Simulation summary

formula & case & functional & remark & Mo–N distance between the reacting atoms in the transition state [Å] & Mo–C distance between the reacting atoms in the transition state [Å] \\
\hline
a-Si3N4 with 4.3 NH2/nm² and 4.3 NH/nm² & reaction Mo(CO)6 → Mo(CO)5* + CO at a full inhibitor layer of acetic acid (bound by AcOH + NH2* → C2H3O2* + NH3; 4.3 per nm²), 1.16 nm² cell & r2SCAN+rVV10 & one patch of a glass that a learned potential made; the slab has a lower form & 3.25 & 3.18 \\